## amorphous SiO$_{2}$ surface with an OH density of 4.1 nm⁻², reaction [C2H3O2]* + Ru(EtCp)(NC4H4) → EtCp* + [C2H3O2]Ru(NC4H4) (Ru(EtCp)(NC4H4) = (ethylcyclopentadienyl)(pyrrolyl)ruthenium) at a full inhibitor layer of acetic acid (bound by AcOH + OH* → C2H3O2* + H2O; 3.4 per nm²), less one molecule per cell,, slab cell with a surface area of 1.45 nm²
rev-vdW-DF2//r2SCAN+rVV10 results
remark: not checked against measurements; from a constrained structure, not a true saddle; one patch of a glass that a learned potential made; the slab has a lower form
apparent barrier (transition state vs. separated reactants): 2.42 eV
E$_{TS}$ − E$_{IS}$, with the adsorbed state as initial state (IS): 3.45 eV